Within r²SCAN, Be4Si3CN8 [C2] is found to have a min. Be–1NN distance of 1.633 Å and a maximum first-shell bond length around beryllium of 1.883 Å.

Within SOGGA, PbHg2S3 [Cc] is found to have a hole effective mass mh* harmonically averaged over directions of 0.954 m₀.

Ba2ZnAl7 [P-4m2] was studied in HSE, where its bulk modulus K equals 54 GPa.

zinc hexafluorotitanate (ZnTiF6) [Fm-3m] (under biaxial strain of -3% in the (001) plane) was studied in GGA-PBEsol, where its average volume per atom equals 13.9 Å³/atom.

Within HSE, HfRhNiZn [I-4m2] is found to have a lowest zone-center optical phonon frequency (negative if imaginary) of 133.7 cm⁻¹.

indium vanadate (InVO4) [F-43m] was studied in r²SCANh, where its calculated lowest direct band-gap energy E_dir equals 5.210 eV.

Ca2AgZn2 [Immm] was studied in r²SCAN, where its mean density of states in a window of roughly ±0.2 eV centred on EF equals 0.522 states/eV per atom, its Drude plasma energy ħω_p averaged over directions equals 5.053 eV and its direction-averaged resistivity scaling figure of merit (ρ0λ) equals 13.74 10⁻¹⁶ Ω m².

Ba2AuP [Fm-3m] was studied in GGA-PBEsol, where its C44 equals 22.05 GPa, its νH equals 0.261, its longitudinal sound velocity vl (polycrystalline) equals 3.290 km/s, its transverse acoustic velocity vT in polycrystalline form equals 1.870 km/s and its elastic-constant Debye temperature TD equals 201.2 K.

Within SevenNet-l3i5 (machine-learned potential), Hf2ZrVN2 [Pm] is found to have an E_form of -1.10 eV atom⁻¹.

Zr4Ti3NbGe4 [I-42m] was studied in GGA-PBEsol, where its calculated bandgap energy equals 0.00 eV.

IrCu3 [Pmm2] was studied in rMS-RPBEl, where its mean density of states in a window of roughly ±0.2 eV centred on EF equals 0.675 states/eV per atom.

Within GGA-PBEsol, double perovskite barium magnesium tungstate is found to have an E_form of -2.88 eV atom⁻¹.